First-principles data

compound & space group & system & theory & remark & substitution energy [eV] \\
\hline
orthorhombic In3Ca2 & Fdd2, no. 43 & magnesium incorporated on the indium sublattice (MgIn) (site 1 of 2), on 1 of 18 sublattice sites & PBEsol & - & 0.60 \\
Y5TiN6 & C2/m & S substituting for N (site 1 of 2), 1 in 18 & r2SCAN+D3(BJ) & doubtful: it includes the strain energy of another functional's geometry & 0.56 \\